Computed values

- triclinic Sc7PtPdBi7Sr16O48 (P1): r2SCAN net magnetization 0.0 μ_B/atom
- hexagonal Al47Yb2B98 (P6/m): r2SCAN net magnetization 0.0 μ_B/atom
- tetragonal Ag2NiLa2 (I4/mmm): r2SCAN volume 23 Å^3/atom
- cubic Pt2TiMg (Fm-3m), neutral Mg vacancy, μ_Mg at the Mg-rich limit: r2SCAN E_form 2.1 eV